First-principles data

- Sc5SeS4 (space group R-3m, rhombohedral): MS-PBEl formation energy from the elements -1.8 eV per atom
- TaWSi2C4 (space group P3m1, trigonal): DFT-PBEsol formation energy from the elements 0.1 eV per atom
- Gd3Se2F4 (space group I4/mmm): DFT-PBEsol formation energy from the elements -3.2 eV per atom
- Mg8Pt4Pd2ZnAu (space group P2/m, monoclinic): DFT-PBEsol formation energy from the elements -0.7 eV per atom
- Ti4RuNiAl6 (space group Imm2, orthorhombic): DFT-HSE06 formation energy from the elements -0.5 eV per atom
- BaZn2 (space group C2/c, monoclinic): BEEF-vdW formation energy from the elements -0.3 eV per atom
- MgCuSSe (space group R3m, rhombohedral): DFT-r2SCAN formation energy from the elements -0.8 eV per atom
- ditellurium iodide (Te2I) (space group C2/m, monoclinic): HSE06+D3(BJ) formation energy from the elements -0.2 eV per atom
- HfZrO4 (space group P21/c): DFT-r2SCAN formation energy from the elements -3.8 eV per atom
- ZrSnS2Se2 (space group Cm, monoclinic): DFT-r2SCAN formation energy from the elements -1.0 eV per atom
- La4Ni8CuAgSb6 (space group I-42m, tetragonal): DFT-r2SCAN formation energy from the elements -0.7 eV per atom
- LaCoZn6 (space group P4/mmm): PET-OMat-S (machine-learned potential) (remark: not the ground state) formation energy from the elements -0.1 eV per atom
- Y2GeCl2 (space group R-3m): DFT (LDA) formation energy from the elements -1.8 eV per atom
- CdMg7S6Se2 (space group P3m1, trigonal): DFT-HSE06 formation energy from the elements -1.4 eV per atom
- PdGeS2Se (space group C2/m): r2SCAN+rVV10 formation energy from the elements -0.4 eV per atom
- VCuZn2 (space group P4/mmm, tetragonal): PET-OMat-S (machine-learned potential) (remark: not the ground state) formation energy from the elements 0.0 eV per atom
- MgBeGe2P4 (space group I-4, tetragonal): MS0 formation energy from the elements -0.3 eV per atom
- IrAgNi2Al4 (space group I4mm, tetragonal): DFT-PBEsol formation energy from the elements -0.5 eV per atom
- Y2AsBi (space group P4/mmm, tetragonal): DFT-HSE06 formation energy from the elements -1.4 eV per atom
- MnPt2Ni3 (space group Pmmm): TM (remark: doubtful: it includes the strain energy of another functional's geometry) formation energy from the elements -0.1 eV per atom
- NiPd3InSb (space group P3m1): OFR2 formation energy from the elements -0.3 eV per atom
- Cu6BiSn (space group P-6m2, hexagonal): LAK (remark: doubtful: it includes the strain energy of another functional's geometry) formation energy from the elements 0.2 eV per atom
- Li3VTe4 (space group P-43m, cubic): r2SCAN+SOC formation energy from the elements -0.7 eV per atom
- Ag2C2N2SeS (space group Pm, monoclinic): DFT-PBEsol formation energy from the elements 0.3 eV per atom